{"compound": "NaMn(SO4)2", "space_group": "P-1", "method": "r²SCAN+U", "density-of-states mass of conduction electrons [mₑ]": 9.1, "effective conduction band density of states (300 K) [cm⁻³]": 6.8e+20, "energy distance to the next-lowest conduction band with the same spin orientation [eV]": 4.87, "energy offset to the CBM of the other spin channel [eV]": 2.12, "effective mass of a hole (m*h) [mₑ]": 2.2, "hole DOS effective mass [mₑ]": 1.7}
{"compound": "YAuSe2", "space_group": "Pmn21", "method": "r²SCAN+rVV10", "density-of-states mass of conduction electrons [mₑ]": 0.64, "effective conduction band density of states (300 K) [cm⁻³]": 1.3e+19, "CB1–CB2 separation [eV]": 0.00, "effective mass of a hole (m*h) [mₑ]": 0.65, "hole DOS effective mass [mₑ]": 1.6, "valence-band effective DOS at room temperature [cm⁻³]": 5.1e+19}
{"compound": "NaBiSeS", "space_group": "R3m", "method": "r²SCAN+rVV10", "density-of-states mass of conduction electrons [mₑ]": 0.35, "effective conduction band density of states (300 K) [cm⁻³]": 5.3e+18, "CB1–CB2 separation [eV]": 1.24, "effective mass of a hole (m*h) [mₑ]": 1.1, "hole DOS effective mass [mₑ]": 7.0, "valence-band effective DOS at room temperature [cm⁻³]": 4.7e+20}
{"compound": "K3Na8Fe(NO3)2(SO4)6·6H2O", "space_group": "R-3", "method": "r²SCAN+U+rVV10", "density-of-states mass of conduction electrons [mₑ]": 12, "effective conduction band density of states (300 K) [cm⁻³]": 1.1e+21, "energy distance to the next-lowest conduction band with the same spin orientation [eV]": 0.09, "energy offset to the CBM of the other spin channel [eV]": 1.65, "hole DOS effective mass [mₑ]": 14, "valence-band effective DOS at room temperature [cm⁻³]": 1.4e+21}
{"compound": "Rb2FeCrF6", "space_group": "I4/mmm", "method": "r²SCAN+U", "density-of-states mass of conduction electrons [mₑ]": 3.9, "effective conduction band density of states (300 K) [cm⁻³]": 1.9e+20, "energy distance to the next-lowest conduction band with the same spin orientation [eV]": 0.48, "effective mass of a hole (m*h) [mₑ]": 5.4, "hole DOS effective mass [mₑ]": 6.5, "valence-band effective DOS at room temperature [cm⁻³]": 4.1e+20}
{"compound": "AgOCN", "space_group": "P2_1/m", "method": "r²SCAN+rVV10", "density-of-states mass of conduction electrons [mₑ]": 1.8, "effective conduction band density of states (300 K) [cm⁻³]": 6e+19, "CB1–CB2 separation [eV]": 0.25, "effective mass of a hole (m*h) [mₑ]": 1.6, "hole DOS effective mass [mₑ]": 3.5, "valence-band effective DOS at room temperature [cm⁻³]": 1.7e+20}
{"compound": "RbKS", "space_group": "Pnma", "method": "r²SCAN+rVV10", "density-of-states mass of conduction electrons [mₑ]": 0.32, "effective conduction band density of states (300 K) [cm⁻³]": 4.6e+18, "CB1–CB2 separation [eV]": 1.11, "effective mass of a hole (m*h) [mₑ]": 3.4, "hole DOS effective mass [mₑ]": 3.7, "valence-band effective DOS at room temperature [cm⁻³]": 1.8e+20}
{"compound": "GdFeTeO6", "space_group": "P-31c", "method": "r²SCAN+U", "density-of-states mass of conduction electrons [mₑ]": 13, "effective conduction band density of states (300 K) [cm⁻³]": 1.2e+21, "energy distance to the next-lowest conduction band with the same spin orientation [eV]": 0.00, "effective mass of a hole (m*h) [mₑ]": 8.9, "hole DOS effective mass [mₑ]": 13, "valence-band effective DOS at room temperature [cm⁻³]": 1.2e+21}